First-principles data

methylated a-SiO₂ (SiOCH model) with 2.8 Si-CH₃ and 1.4 OH per nm², reaction O-[C3H9Si]* + SiH2(NEt2)2 → O-SiH2(NEt2)* + [C3H9Si]NEt2 (SiH2(NEt2)2 = bis(diethylamino)silane) at a full inhibitor layer of (dimethylamino)trimethylsilane (bound by SiMe3(NMe2) + H* → SiC3H9* + C2H7N; 0.7 per nm²), 1.45 nm² periodic slab model by r2SCAN+rVV10 (remark: an unconfirmed saddle; one patch of a glass that a learned potential made; the slab may have a lower form) => Bader charge of the reacting O atom at the transition state -1.68 e, Bader charge of the reacting N atom at the transition state -1.49 e